DFT results

Ba1 Cr1 F5 [P2_12_12_1] was studied in r²SCAN, where its bulk modulus B equals 49 GPa.